DFT results

crystal, case, theory, remark, Y 3d5/2 binding energy shift relative to the substrate peak [eV]
adsorbate-free Y₂O₃(111) in the bixbyite structure, "surface Y atom (bonded to 5 O, and to O of the adsorbate; 1.0 Å below the adsorbate-free surface's top heavy atom) beside reacted MoO2Cl2 (split into ClMoO2 (on O and Y) and Cl (on Y)), adsorbed at a surface density of 0.52 × 10¹⁴ per cm²", PBEsol ΔSCF on r²SCAN+rVV10 geometries, "its lab check passed, but had no case like this; other products may be lower; less sure for a transition metal in a compound", 0.41